Relaxed structures from a DFT study of interstitial H in amorphous In-Sn-Zn oxide (In:Sn:Zn = 1:1:1)

They can include metastable forms and reference structures, such as a clean host or a free molecule. Learned potentials proposed many of the starting structures, and made any amorphous part.

A periodic cell (HIn20O90Sn20Zn20, charge +1), relaxed in HSE06:
151
Lattice="12.3879 0 0 0 12.3879 0 0 0 12.3879" pbc="T T T"
Sn 1.338 1.457 0.032
O 11.97 0.435 0.117
O 3.363 5.534 0.063
O 2.57 3.045 0.232
In 10.778 6.839 0.203
O 7.697 12.277 0.164
In 7.404 1.872 0.334
O 12.374 3.221 0.308
Sn 1.462 4.784 0.373
O 4.58 10.717 0.407
O 5.461 7.413 0.701
O 11.945 8.807 0.915
O 9.62 1.821 1.02
O 0.367 6.327 1.098
Sn 7.425 7.583 1.141
O 9.978 10.807 1.146
O 10.294 4.587 1.648
Sn 10.758 0.22 1.724
Sn 1.366 8.388 1.729
O 2.18 10.278 1.756
In 7.893 11.027 1.772
O 4.647 4.305 1.9
Zn 4.252 6.388 1.875
O 9.54 7.413 1.872
O 1.532 1.256 2.056
O 7.431 5.763 2.117
H 2.504 1.148 2.219
O 7.079 2.399 2.32
Zn 11.88 3.537 2.302
In 4.108 11.461 2.331
Zn 10.735 9.052 2.417
O 1.381 4.261 2.502
O 7.276 9.118 2.509
O 4.049 1.178 2.684
O 2.519 7.017 2.78
O 6.254 11.902 2.765
Zn 6.419 4.279 2.921
O 11.246 1.929 3.045
O 11.855 11.651 3.109
In 9.05 2.154 3.238
In 3.285 3.297 3.244
Sn 9.171 5.779 3.184
O 9.251 12.382 3.204
O 0.073 8.092 3.347
In 0.527 6.001 3.394
Zn 5.584 8.974 3.482
Sn 5.939 1.304 3.651
O 5.123 7.12 3.82
In 0.572 0.906 3.942
O 8.581 4.018 3.978
O 9.962 9.649 4.03
O 4.274 10.232 3.96
O 10.94 5.649 4.141
O 5.227 3.146 4.256
Zn 8.306 8.952 4.434
O 8.167 7.034 4.532
O 2.061 2.3 4.687
Sn 10.538 11.417 4.729
O 7.653 1.64 4.867
In 3.23 6.947 4.934
O 1.932 12.004 4.884
O 3.301 4.795 5.118
Zn 2.699 10.233 5.131
O 5.041 0.495 5.216
In 0.005 8.496 5.398
O 6.633 9.285 5.414
O 11.565 0.631 5.527
O 0.814 5.753 5.492
O 2.037 8.523 5.501
O 6.455 5.082 5.602
Sn 6.373 7.089 5.572
Zn 5.485 10.974 5.675
O 11.987 10.424 5.769
Sn 3.2 0.82 5.9
In 7.997 3.571 6.006
O 11.878 3.475 6.243
In 1.586 3.791 6.195
Sn 4.886 3.982 6.165
Sn 11.213 5.382 6.231
O 9.293 11.413 6.325
Zn 8.056 0.508 6.395
O 4.562 7.231 6.467
O 11.091 7.442 6.54
O 9.289 5.059 6.64
O 3.718 11.232 6.588
Zn 10.971 1.897 6.892
O 3.611 2.587 6.855
In 0.447 11.812 6.997
O 9.072 2.162 7.247
O 6.65 11.731 7.229
O 1.738 0.985 7.312
O 6.305 2.969 7.267
O 7.023 7.445 7.458
Zn 6.958 9.485 7.707
Zn 8.291 6.045 7.943
O 4.675 4.979 8.032
O 1.663 10.613 8.23
O 11.346 0.309 8.257
O 1.627 3.841 8.299
O 11.552 5.628 8.27
Zn 4.969 7.551 8.373
O 5.114 9.551 8.374
In 9.777 11.135 8.401
O 11.193 9.602 8.512
Sn 3.594 10.787 8.537
Sn 11.15 7.599 8.591
O 4.167 0.348 8.923
Sn 6.247 0.297 8.907
In 2.578 1.966 8.939
O 9.288 7.176 9.129
O 8.333 0.317 9.183
Sn 5.806 3.77 9.154
O 7.73 4.504 9.182
In 8.708 2.476 9.318
In 2.902 5.062 9.292
O 8.176 9.907 9.281
Zn 0.556 9.73 9.465
O 0.474 7.803 9.595
O 6.584 2.058 9.804
O 3.627 6.909 9.819
Zn 12.053 4.799 9.865
O 3.908 3.289 10.069
In 11.583 0.691 10.303
O 6.267 7.888 10.257
O 1.106 1.54 10.413
O 10.539 2.52 10.381
O 3.534 10.054 10.436
Sn 8.344 8.282 10.521
O 10.244 11.483 10.584
O 6.038 11.62 10.566
O 1.304 5.279 10.797
Zn 1.902 7.336 10.771
Zn 8.245 11.562 10.876
O 5.744 4.793 11.092
Zn 7.741 5.098 11.105
O 10.266 8.409 11.237
In 5.564 9.657 11.176
O 0.701 10.635 11.173
O 10.775 5.18 11.319
Zn 4.962 6.688 11.31
O 8.362 3.376 11.682
Zn 4.774 0.199 11.833
O 8.283 6.711 11.892
In 11.178 10.157 11.892
Sn 2.494 10.459 12.115
O 2.8 0.095 12.178
O 7.543 9.319 12.18
O 5.357 1.982 12.338
Sn 10.311 3.46 12.26
Sn 4.42 3.726 12.258
O 2.292 8.385 12.324

A periodic cell (HIn20O90Sn20Zn20, charge +1), relaxed in r2SCAN:
151
Lattice="12.3879 0 0 0 12.3879 0 0 0 12.3879" pbc="T T T"
O 3.419 5.533 0.08
In 10.733 6.813 0.142
O 12.047 0.425 0.175
Sn 1.431 1.428 0.151
O 2.907 12.357 0.171
O 2.643 3.033 0.333
O 0.04 3.216 0.307
O 4.602 10.326 0.295
In 7.444 1.894 0.405
Sn 1.504 4.798 0.386
O 7.283 12.211 0.553
O 5.416 7.501 0.786
O 11.803 8.766 0.925
O 9.626 1.802 0.969
O 0.329 6.323 1.087
Sn 7.46 7.591 1.119
O 9.9 10.955 1.096
O 10.277 4.59 1.609
Sn 10.797 0.268 1.747
Sn 1.243 8.302 1.691
O 1.926 10.232 1.684
O 4.68 4.233 1.897
O 9.515 7.434 1.868
Zn 5.104 9.223 1.88
Zn 4.287 6.265 1.993
O 7.395 5.759 2.08
O 1.619 1.306 2.186
In 8.015 11.107 2.21
Zn 11.888 3.592 2.272
O 7.117 2.384 2.404
O 7.099 9.165 2.366
In 2.953 11.96 2.431
O 1.386 4.252 2.504
Zn 10.697 8.969 2.529
O 4.34 1.126 2.609
O 2.433 6.978 2.743
In 3.218 2.947 2.967
O 11.246 2.021 3.071
Zn 6.363 4.331 3.08
Sn 9.126 5.825 3.19
O 11.883 11.708 3.155
O 9.326 0.156 3.282
In 9.087 2.273 3.285
O 4.29 10.391 3.288
In 0.506 5.981 3.412
O 12.346 8.092 3.369
H 5.151 10.909 3.455
O 6.532 11.715 3.616
O 5.026 7.058 3.735
Sn 6.01 1.299 3.779
O 9.6 9.919 3.758
In 0.536 1.022 4.025
O 8.504 4.104 3.996
O 10.91 5.63 4.135
O 5.1 3.132 4.262
Zn 8.042 9.046 4.329
O 8.119 7.126 4.475
O 2.214 12.025 4.498
Sn 10.521 11.438 4.748
O 2.085 2.305 4.753
In 3.226 6.931 4.892
Zn 2.979 10.224 4.938
O 7.722 1.742 4.967
O 3.204 4.866 5.339
O 2.132 8.624 5.256
O 5.092 0.67 5.424
Sn 6.263 7.154 5.442
O 6.38 5.105 5.469
O 0.768 5.935 5.527
In 0.139 8.421 5.472
O 11.619 0.622 5.625
O 6.637 9.35 5.599
O 11.989 10.376 5.654
Zn 5.813 11.175 5.679
Sn 3.204 0.82 5.916
In 7.968 3.623 6.054
Sn 4.831 3.984 6.145
O 11.889 3.513 6.226
In 1.588 3.832 6.265
Sn 11.198 5.447 6.25
O 4.505 7.39 6.443
O 3.863 11.118 6.416
O 9.347 11.469 6.382
Zn 8.139 0.593 6.477
O 9.279 5.101 6.609
O 11.048 7.527 6.562
Zn 11 1.934 6.961
O 3.527 2.605 6.969
In 0.283 11.661 7.123
O 1.755 0.756 7.313
O 9.111 2.21 7.333
O 6.273 3.041 7.256
O 6.759 11.831 7.301
O 6.932 7.315 7.398
Zn 6.991 9.362 7.584
Zn 8.241 6.028 7.905
O 4.663 5.05 8.048
O 1.68 10.378 8.019
O 11.585 5.675 8.266
Zn 5.035 7.379 8.342
O 11.328 0.326 8.359
O 1.51 3.772 8.419
Sn 3.596 10.718 8.373
O 5.207 9.546 8.533
O 11.237 9.719 8.521
In 9.665 11.171 8.532
Sn 11.141 7.666 8.633
O 4.183 0.265 8.818
In 2.614 1.887 8.946
Sn 6.267 0.278 9.019
Sn 5.811 3.808 9.149
O 9.28 7.118 9.069
O 8.145 9.785 9.111
O 7.746 4.52 9.181
In 2.883 5.032 9.307
O 8.329 0.318 9.384
In 8.728 2.453 9.417
O 0.529 7.829 9.523
Zn 0.636 9.748 9.48
O 6.561 2.093 9.804
Zn 12.111 4.704 9.783
O 3.621 6.905 9.828
O 3.917 3.286 10.09
O 6.273 7.687 10.235
O 3.384 10.066 10.299
In 11.641 0.624 10.408
O 10.657 2.506 10.379
Sn 8.345 8.239 10.433
O 1.258 1.373 10.51
Zn 1.889 7.316 10.728
O 10.126 11.492 10.72
O 6.116 11.588 10.677
O 1.307 5.285 10.813
In 5.497 9.582 10.79
O 5.782 4.808 11.123
Zn 7.768 5.101 11.092
O 10.341 8.367 11.074
O 10.805 5.161 11.243
O 0.676 10.675 11.161
Zn 8.155 11.401 11.308
Zn 4.891 6.67 11.373
O 8.396 3.34 11.617
O 8.353 6.701 11.896
In 11.138 10.132 11.907
O 7.601 9.363 11.967
Sn 2.515 10.381 12.072
Sn 10.364 3.455 12.219
O 5.41 1.912 12.338
Sn 4.497 3.676 12.255
O 2.234 8.337 12.304
Zn 5.156 12.317 12.35

A periodic cell (HIn20O90Sn20Zn20, charge +1), relaxed in HSE06:
151
Lattice="12.3879 0 0 0 12.3879 0 0 0 12.3879" pbc="T T T"
Sn 1.438 1.409 0.132
O 3.375 5.529 0.07
O 12.044 0.458 0.177
In 10.738 6.897 0.164
O 2.904 12.344 0.156
O 2.605 3.035 0.287
O 0.009 3.235 0.302
O 4.595 10.325 0.268
Sn 1.468 4.788 0.378
In 7.411 1.963 0.466
O 7.271 12.293 0.516
O 5.433 7.437 0.832
O 9.613 1.811 1.011
O 11.791 8.785 0.957
O 0.326 6.333 1.078
O 9.892 11.014 1.073
Sn 7.425 7.389 1.303
O 10.283 4.532 1.7
Sn 1.241 8.302 1.68
O 1.957 10.212 1.68
Sn 10.811 0.284 1.759
Zn 5.148 9.248 1.807
O 4.606 4.223 1.903
O 9.512 7.337 1.913
Zn 4.202 6.25 1.985
In 8.016 11.125 2.116
O 1.644 1.298 2.168
O 7.436 5.579 2.155
Zn 11.92 3.545 2.289
O 7.149 9.134 2.267
In 2.981 11.94 2.411
O 7.114 2.435 2.463
O 1.383 4.257 2.492
O 4.366 1.098 2.556
Zn 10.702 8.899 2.581
O 2.424 6.992 2.751
In 3.208 2.887 2.944
O 11.277 1.969 3.066
O 11.881 11.686 3.146
Zn 6.232 4.331 3.163
Sn 9.195 5.721 3.231
O 9.338 0.132 3.285
In 9.09 2.224 3.306
O 4.326 10.373 3.266
In 0.538 5.981 3.421
O 12.382 8.089 3.374
H 5.177 10.895 3.427
O 6.562 11.704 3.513
O 5.033 6.972 3.747
Sn 6.017 1.261 3.759
O 9.619 9.896 3.77
In 0.555 0.973 4.014
O 8.757 4.026 4.137
O 10.962 5.704 4.176
O 5.038 3.053 4.275
Zn 8.04 9.037 4.3
O 8.087 7.099 4.392
O 2.238 12.007 4.462
O 2.083 2.28 4.737
Sn 10.527 11.427 4.739
In 3.245 6.905 4.917
Zn 3.004 10.201 4.906
O 7.692 1.731 4.971
O 5.062 0.558 5.333
O 2.16 8.599 5.278
O 3.234 4.854 5.374
O 6.388 5.031 5.354
Sn 6.283 7.09 5.423
O 0.803 5.903 5.529
In 0.167 8.44 5.458
O 11.626 0.608 5.606
O 6.638 9.323 5.574
O 11.999 10.378 5.657
Zn 5.786 11.124 5.731
Sn 3.209 0.79 5.899
In 8.014 3.614 6.082
Sn 4.848 3.943 6.145
O 11.902 3.521 6.237
In 1.601 3.815 6.228
Sn 11.227 5.442 6.262
O 4.549 7.367 6.432
O 3.825 11.097 6.425
O 9.37 11.483 6.38
Zn 8.148 0.593 6.465
O 11.101 7.526 6.554
O 9.31 5.114 6.654
O 3.593 2.535 6.934
Zn 11.013 1.929 6.95
In 0.28 11.667 7.124
O 1.749 0.756 7.27
O 6.314 3.092 7.266
O 6.735 11.908 7.293
O 9.119 2.202 7.367
O 6.959 7.25 7.359
Zn 7.006 9.287 7.545
O 4.668 5.032 8.034
Zn 8.298 6.036 7.974
O 1.661 10.404 8.06
O 11.336 0.348 8.349
O 1.598 3.744 8.342
O 11.597 5.706 8.277
Zn 5.038 7.394 8.339
Sn 3.58 10.726 8.38
O 5.208 9.577 8.499
O 11.243 9.725 8.509
In 9.678 11.184 8.528
Sn 11.132 7.697 8.598
O 4.143 0.28 8.762
In 2.61 1.886 8.908
Sn 6.223 0.329 8.991
O 8.216 9.734 8.967
Sn 5.819 3.848 9.162
O 7.755 4.53 9.229
O 9.315 7.133 9.165
In 2.877 5.013 9.292
O 8.29 0.298 9.439
In 8.707 2.45 9.438
Zn 0.616 9.756 9.513
O 0.426 7.839 9.644
O 6.56 2.124 9.773
O 3.6 6.876 9.814
Zn 11.993 4.852 9.886
O 3.923 3.297 10.081
O 6.255 7.735 10.21
O 3.387 10.056 10.288
In 11.628 0.688 10.396
O 10.595 2.534 10.43
O 1.253 1.372 10.495
Sn 8.322 8.325 10.451
O 5.965 11.708 10.64
Zn 1.887 7.299 10.726
In 5.532 9.67 10.749
O 10.2 11.531 10.679
O 1.28 5.262 10.802
O 5.763 4.834 11.127
Zn 7.768 5.146 11.128
O 10.253 8.447 11.189
O 0.695 10.643 11.215
Zn 8.14 11.523 11.236
O 10.713 5.206 11.344
Zn 4.915 6.7 11.351
O 8.372 3.389 11.694
O 7.546 9.656 11.719
O 8.229 6.805 11.948
In 11.137 10.184 11.933
Sn 2.537 10.358 12.069
Sn 4.454 3.711 12.239
Zn 5.119 0.005 12.325
O 5.403 1.991 12.342
Sn 10.328 3.464 12.286
O 2.236 8.323 12.31

A periodic cell (HIn20O90Sn20Zn20, charge -1), relaxed in r2SCAN:
151
Lattice="12.3879 0 0 0 12.3879 0 0 0 12.3879" pbc="T T T"
O 3.469 5.489 0.027
Sn 1.514 1.474 0.076
O 12.056 0.544 0.163
In 10.675 6.692 0.197
O 2.949 12.35 0.184
Sn 1.546 4.785 0.295
In 7.471 1.867 0.381
O 4.611 10.324 0.36
O 7.299 12.178 0.458
O 2.831 2.975 0.577
O 5.405 7.538 0.768
O 11.808 8.719 0.933
O 0.389 6.319 1.03
O 9.51 1.7 1.058
H 11.581 2.947 1.054
Sn 7.434 7.64 1.09
O 9.959 10.928 1.121
O 10.129 4.897 1.543
Sn 1.258 8.255 1.646
Sn 10.826 0.281 1.741
O 1.869 10.22 1.665
O 4.744 4.303 1.928
O 9.446 7.536 1.874
Zn 4.394 6.311 2.028
O 1.586 1.251 2.146
O 7.328 5.842 2.116
Zn 5.095 9.399 2.088
In 8.039 11.117 2.116
O 7.07 2.389 2.375
O 1.235 4.194 2.412
O 7.095 9.202 2.38
Zn 11.508 3.874 2.546
Zn 10.719 8.968 2.51
In 2.949 11.901 2.495
O 4.314 1.109 2.564
In 3.175 2.915 2.848
O 2.481 6.979 2.756
Zn 6.391 4.322 3.102
O 11.912 11.754 3.15
O 11.164 2.102 3.169
Sn 9.098 5.853 3.157
O 9.357 0.09 3.303
In 9.007 2.189 3.292
In 0.627 5.953 3.428
O 12.366 8.02 3.372
O 4.124 10.338 3.49
O 6.626 11.793 3.478
Sn 5.965 1.294 3.731
O 5.056 7.112 3.775
O 9.703 9.841 3.833
In 0.514 1.122 3.995
O 8.476 4.091 3.951
O 10.96 5.421 4.055
O 5.082 3.113 4.268
Zn 8.07 9.044 4.275
O 8.183 7.124 4.515
O 2.107 12.06 4.532
O 2.112 2.35 4.702
Sn 10.544 11.432 4.739
In 3.27 6.981 4.933
O 7.677 1.722 4.961
Zn 2.766 10.199 4.957
Zn 5.517 10.924 4.969
O 5.066 0.522 5.321
O 3.218 4.919 5.397
O 2.054 8.553 5.424
O 6.402 5.114 5.479
O 0.754 5.83 5.544
Sn 6.307 7.176 5.464
In 0.048 8.383 5.473
O 6.613 9.347 5.499
O 11.621 0.615 5.609
O 12.015 10.364 5.653
Sn 3.214 0.792 5.898
In 7.973 3.578 6.044
Sn 4.845 3.99 6.135
O 11.916 3.427 6.281
In 1.623 3.789 6.285
Sn 11.223 5.349 6.267
Zn 8.017 0.47 6.393
O 3.731 11.105 6.412
O 9.344 11.444 6.367
O 4.554 7.404 6.477
O 9.292 5.045 6.597
O 11.017 7.42 6.562
O 3.559 2.59 6.938
Zn 10.964 1.867 6.974
In 0.342 11.713 7.054
O 6.277 3.02 7.239
O 1.726 0.866 7.257
O 9.076 2.129 7.321
O 6.706 11.737 7.295
O 6.995 7.391 7.39
Zn 6.918 9.605 7.498
Zn 8.241 6.026 7.862
O 4.699 5.026 8.054
O 1.65 10.497 8.11
O 11.337 0.252 8.341
O 11.604 5.585 8.299
Zn 5.116 7.447 8.363
Sn 3.594 10.731 8.374
O 1.565 3.774 8.455
O 5.197 9.56 8.548
O 11.178 9.62 8.505
In 9.681 11.126 8.503
Sn 11.16 7.571 8.652
O 4.188 0.281 8.777
In 2.643 1.884 8.939
Sn 6.263 0.236 8.989
O 9.287 7.049 9.078
O 8.134 9.78 9.118
Sn 5.842 3.785 9.152
O 7.776 4.489 9.154
In 2.948 5.066 9.329
O 8.325 0.246 9.417
In 8.753 2.385 9.409
O 0.609 7.856 9.363
Zn 0.544 9.772 9.462
O 6.585 2.054 9.771
Zn 12.266 4.629 9.828
O 3.711 6.953 9.807
O 3.939 3.288 10.118
O 6.298 7.703 10.239
O 3.395 10.079 10.319
In 11.74 0.5 10.392
O 1.417 1.056 10.434
O 10.662 2.338 10.36
Sn 8.357 8.215 10.41
Zn 1.947 7.431 10.638
O 1.397 5.511 10.745
O 10.164 11.424 10.702
O 6.058 11.572 10.658
In 5.485 9.568 10.847
O 5.858 4.792 11.121
Zn 7.867 5.053 11.074
O 10.374 8.265 11.066
O 10.862 5.069 11.23
O 0.633 10.648 11.18
Zn 8.154 11.423 11.196
Zn 4.926 6.661 11.38
O 8.489 3.287 11.595
O 0.563 3.241 11.836
O 8.35 6.68 11.89
In 11.105 10.045 11.91
O 7.64 9.333 11.981
Sn 2.506 10.402 12.082
Sn 10.489 3.332 12.171
O 5.459 1.911 12.309
Sn 4.578 3.694 12.295
O 2.265 8.354 12.275
Zn 5.14 12.315 12.363

A periodic cell (HIn20O90Sn20Zn20, charge -1), relaxed in HSE06:
151
Lattice="12.3879 0 0 0 12.3879 0 0 0 12.3879" pbc="T T T"
O 3.35 5.507 0.039
Sn 10.347 3.458 0.051
In 10.761 6.893 0.107
Sn 1.456 1.343 0.179
O 2.947 12.327 0.16
O 12.079 0.381 0.252
O 2.623 2.994 0.322
Sn 1.451 4.748 0.334
O 0.04 3.206 0.384
O 4.644 10.325 0.378
In 7.438 1.985 0.46
O 7.346 12.322 0.471
O 5.445 7.43 0.834
O 11.824 8.768 0.925
O 0.347 6.316 1.06
O 9.963 10.98 1.131
O 9.557 1.821 1.226
Sn 7.43 7.386 1.283
Sn 1.265 8.293 1.677
O 1.947 10.212 1.688
Sn 10.861 0.273 1.837
O 10.344 4.531 1.78
O 4.603 4.244 1.903
O 9.533 7.324 1.887
Zn 4.208 6.271 1.984
Zn 5.153 9.326 2.027
In 8.062 11.107 2.032
O 7.461 5.575 2.147
O 1.679 1.252 2.216
O 7.19 9.124 2.277
O 7.088 2.5 2.447
Zn 11.993 3.503 2.373
O 4.385 1.079 2.469
O 1.415 4.263 2.512
Zn 10.727 8.909 2.533
In 3.057 11.855 2.524
O 2.438 6.992 2.771
In 3.194 2.85 2.917
O 11.318 1.948 3.133
Zn 6.219 4.341 3.162
Sn 9.212 5.718 3.236
O 11.923 11.665 3.217
O 9.388 0.082 3.35
In 9.073 2.176 3.347
In 0.545 5.98 3.417
O 0.018 8.087 3.363
O 6.662 11.776 3.354
O 4.191 10.249 3.468
Sn 6.005 1.274 3.7
O 5.038 7.006 3.751
O 9.741 9.822 3.85
In 0.575 0.964 4.098
O 8.812 4.008 4.146
O 10.966 5.753 4.196
O 4.998 3.02 4.272
Zn 8.148 8.995 4.319
O 8.113 7.067 4.403
O 2.208 12.005 4.525
O 2.119 2.28 4.755
Zn 5.604 10.865 4.811
Sn 10.556 11.422 4.803
O 7.633 1.709 4.935
In 3.248 6.918 4.936
Zn 2.877 10.155 5.004
O 5.051 0.385 5.179
O 6.376 5.028 5.291
O 3.244 4.865 5.402
Sn 6.295 7.11 5.431
O 2.092 8.531 5.424
O 0.803 5.873 5.519
In 0.091 8.411 5.455
O 6.642 9.316 5.468
O 11.628 0.611 5.688
O 12.029 10.365 5.717
Sn 3.276 0.732 5.943
In 8.025 3.596 6.054
Sn 4.855 3.938 6.138
O 11.901 3.508 6.214
In 1.595 3.8 6.197
Sn 11.235 5.422 6.277
Zn 8.049 0.502 6.408
O 4.561 7.381 6.44
O 9.32 11.41 6.385
O 3.719 11.118 6.483
O 11.062 7.498 6.579
O 9.323 5.077 6.696
O 3.703 2.462 6.942
In 0.354 11.684 7.132
Zn 11.03 1.999 7.182
O 9.041 2.11 7.23
O 1.763 0.81 7.287
O 6.342 3.139 7.255
O 6.977 7.302 7.337
O 6.681 11.85 7.335
Zn 6.909 9.726 7.436
Zn 8.294 6.089 7.938
O 4.652 5.017 8.029
O 1.675 10.449 8.173
O 1.654 3.716 8.296
O 11.691 5.698 8.272
Zn 5.134 7.49 8.335
O 11.358 0.213 8.369
Sn 3.607 10.753 8.427
O 5.216 9.588 8.523
In 9.722 11.163 8.534
Sn 11.173 7.634 8.639
O 11.236 9.649 8.556
O 4.158 0.303 8.833
In 2.631 1.884 8.931
O 8.206 9.759 8.937
Sn 6.264 0.346 9.014
Sn 5.824 3.873 9.162
O 7.754 4.569 9.21
O 9.338 7.096 9.198
In 8.764 2.528 9.291
O 10.887 2.773 9.305
In 2.857 5.023 9.292
O 8.345 0.352 9.448
Zn 0.594 9.748 9.552
O 6.599 2.16 9.74
Zn 11.882 4.478 9.735
O 0.437 7.833 9.722
O 3.609 6.869 9.834
O 3.927 3.315 10.1
O 6.269 7.766 10.227
In 11.561 0.893 10.329
O 3.471 10.069 10.349
Sn 8.337 8.352 10.414
O 1.231 1.408 10.535
O 10.241 11.585 10.702
O 5.988 11.734 10.67
O 1.21 5.165 10.754
Zn 1.89 7.244 10.765
In 5.573 9.695 10.825
O 5.798 4.835 11.143
Zn 7.833 5.131 11.111
O 10.257 8.485 11.197
Zn 8.198 11.571 11.201
O 0.762 10.596 11.259
O 10.713 5.121 11.369
Zn 4.937 6.705 11.35
H 10.523 1.977 11.462
O 8.456 3.35 11.639
O 7.599 9.686 11.715
O 8.242 6.811 11.926
In 11.192 10.233 11.933
Sn 2.588 10.34 12.112
Sn 4.454 3.716 12.237
O 5.436 2.012 12.32
O 2.298 8.291 12.335
Zn 5.112 0.028 12.366

A periodic cell (HIn20O90Sn20Zn20, charge -1), relaxed in r2SCAN:
151
Lattice="12.3879 0 0 0 12.3879 0 0 0 12.3879" pbc="T T T"
Zn 5.108 0.042 0.023
O 11.985 0.891 0.06
Sn 1.534 1.381 0.124
O 3.385 5.568 0.057
In 10.701 6.905 0.149
O 2.991 12.32 0.162
O 2.637 3.05 0.331
O 0.032 3.383 0.308
In 7.424 1.979 0.441
Sn 1.484 4.829 0.369
O 4.593 10.227 0.412
O 7.136 12.322 0.535
O 5.429 7.407 0.822
O 9.604 11.09 0.846
O 9.6 1.768 0.973
O 11.728 8.68 0.989
H 12.036 11.17 0.996
O 0.336 6.326 1.144
Sn 7.4 7.376 1.313
Sn 10.892 0.121 1.649
Sn 1.226 8.284 1.709
O 1.928 10.199 1.693
O 10.271 4.474 1.753
O 4.616 4.263 1.92
O 9.496 7.31 1.937
Zn 4.22 6.273 2.004
Zn 5.084 9.253 2.1
In 7.958 11.118 2.099
O 1.691 1.222 2.162
O 7.436 5.546 2.159
Zn 11.977 3.519 2.284
O 7.118 9.106 2.32
O 4.41 1.073 2.511
O 7.137 2.472 2.454
O 1.422 4.242 2.53
In 3.076 11.838 2.509
Zn 10.71 8.785 2.654
O 2.442 6.989 2.798
In 3.209 2.864 2.92
O 11.322 1.923 2.988
O 9.382 0.096 3.22
In 9.156 2.189 3.234
Zn 6.238 4.319 3.163
Sn 9.202 5.678 3.247
O 11.88 11.646 3.231
O 0.015 8.076 3.439
In 0.548 5.945 3.471
O 4.169 10.249 3.51
O 6.651 11.739 3.529
Sn 6.044 1.268 3.747
O 5.056 7.089 3.721
O 9.643 9.87 3.747
In 0.554 0.963 4.009
O 8.821 3.966 4.165
O 10.959 5.736 4.223
O 5.043 3.035 4.27
Zn 8.072 9.012 4.273
O 8.127 7.077 4.413
O 2.184 12.001 4.515
O 2.099 2.272 4.721
Sn 10.507 11.43 4.747
In 3.257 6.946 4.918
O 7.72 1.693 4.961
Zn 2.798 10.153 4.98
Zn 5.511 10.881 4.975
O 5.084 0.475 5.292
O 3.235 4.869 5.324
O 6.395 5.046 5.297
Sn 6.307 7.125 5.436
O 2.082 8.528 5.491
O 6.625 9.315 5.492
O 11.602 0.621 5.615
O 0.785 5.848 5.595
In 0.08 8.398 5.551
O 11.978 10.363 5.692
Sn 3.25 0.741 5.932
In 8.029 3.554 6.082
Sn 4.852 3.975 6.125
In 1.603 3.778 6.207
O 11.877 3.477 6.25
Sn 11.216 5.405 6.325
Zn 8.012 0.478 6.412
O 4.56 7.365 6.446
O 3.77 11.07 6.421
O 9.333 11.445 6.385
O 11.017 7.478 6.635
O 9.293 5.066 6.695
Zn 10.96 1.91 6.95
O 3.616 2.543 6.914
In 0.305 11.694 7.104
O 6.313 3.105 7.248
O 1.728 0.826 7.254
O 9.073 2.123 7.391
O 6.98 7.323 7.358
Zn 6.94 9.656 7.447
O 6.734 11.808 7.386
Zn 8.267 6.071 7.933
O 4.667 5.051 8.009
O 1.675 10.473 8.105
O 11.331 0.371 8.323
O 1.599 3.75 8.327
Zn 5.13 7.48 8.345
O 11.599 5.658 8.351
Sn 3.619 10.731 8.393
O 5.237 9.571 8.518
O 11.256 9.702 8.505
In 9.704 11.195 8.562
O 4.163 0.31 8.715
Sn 11.128 7.663 8.702
In 2.67 1.912 8.889
O 8.235 9.737 8.914
Sn 6.26 0.296 9.07
Sn 5.827 3.876 9.157
O 7.765 4.557 9.206
O 9.291 7.063 9.207
In 2.857 5.063 9.26
In 8.731 2.466 9.459
Zn 0.606 9.788 9.514
O 8.316 0.292 9.628
O 0.514 7.861 9.579
O 6.568 2.142 9.764
O 3.633 6.902 9.821
Zn 11.937 4.642 9.904
O 3.933 3.358 10.088
O 6.279 7.745 10.224
In 11.715 0.753 10.341
O 10.733 2.689 10.321
O 3.432 10.001 10.313
Sn 8.328 8.357 10.412
O 1.364 1.392 10.471
Zn 1.905 7.303 10.717
O 10.346 11.542 10.653
O 5.815 11.718 10.696
O 1.248 5.267 10.777
In 5.547 9.671 10.856
O 5.824 4.873 11.134
Zn 7.859 5.182 11.086
O 10.325 8.473 11.096
O 0.783 10.698 11.185
O 10.657 5.216 11.355
Zn 4.937 6.721 11.35
Zn 8.334 11.541 11.426
O 8.419 3.375 11.621
O 7.581 9.685 11.716
O 8.276 6.835 11.958
In 11.225 10.191 11.978
Sn 2.582 10.326 12.099
Sn 4.479 3.765 12.237
O 5.411 2.046 12.332
Sn 10.371 3.435 12.302
O 2.201 8.29 12.323
